{"compound": "alpha-AgGaO2", "space_group": "R-3m", "method": "revTPSS", "energy of formation [eV/atom]": -1.24}